When NaK3Br4 (Cmmm) is calculated with LDA, the atomic volume is 31 Å3/atom.
We ran PET-OMat-S (machine-learned potential) on rhombohedral YHfN₂ (R3̄m) and found that its atomic volume is 13 Å3/atom.
When tetragonal Ca₃SnSe₄ (P4/mmm) (pressure: 0.5 GPa) is calculated with CHGNet 0.3.0 (machine-learned potential), the atomic volume is 27 Å3/atom.
We ran LDA on rhombohedral MgCN₂ (R3̄m) ((0001) in-plane biaxial strain of +2%) and found that its atomic volume is 11 Å3/atom.
We ran AM05 on orthorhombic ordered Mg₀.₅Hg₀.₅S₀.₇₅Te₀.₂₅ (Cmmm) and found that its atomic volume is 22 Å3/atom.
When orthorhombic Sc₃SbTe₂ (Immm) is calculated with PBEsol, the atomic volume is 24 Å3/atom.
We ran MACE-MPA-0 (machine-learned potential) on rhombohedral InB₄NAs₄ (R3m) and found that its atomic volume is 14 Å3/atom.
When cubic YAg₅ (F4̄3m) is calculated with PBEsol, the atomic volume is 19 Å3/atom.
We ran MACE-MPA-0 (machine-learned potential) on RhNiMgIn (Pmmm) and found that its atomic volume is 16 Å3/atom.
We ran PET-OMat-S (machine-learned potential) on tetragonal Hf₈Al₃Pb (P422) and found that its atomic volume is 21 Å3/atom.
We ran PET-MAD-S 1.6 (machine-learned potential) on tetragonal ordered WRu₃Al₀.₅Ga₁.₅ (I4mm) and found that its atomic volume is 14 Å3/atom.
When monoclinic ordered Zr₀.₅Ti₀.₅N (C2/m) is calculated with r²SCAN+D3(BJ), the atomic volume is 11 Å3/atom.
We ran PBEsol on cubic Y₂CuIn (Fm3̄m) and found that its atomic volume is 23 Å3/atom.
We ran r²SCAN+rVV10 on ZrGa2Ge (I4/mmm) and found that its atomic volume is 17 Å3/atom.
When hexagonal Mg₄IrPtAl₂ (P6̄m2) is calculated with r²SCAN+SOC, the atomic volume is 18 Å3/atom.
When CsCl-type RuSi is calculated with PET-OMAD-S (machine-learned potential), the atomic volume is 12 Å3/atom.